Simulation summary

ordered SnGe1.5Si0.5N4 in No. 5, ε_biax = +3.6% in the (001) plane, all other strains zero / PBE+D3 (remark: doubtful) / hole effective mass (harmonic mean over directions): 1.746 m0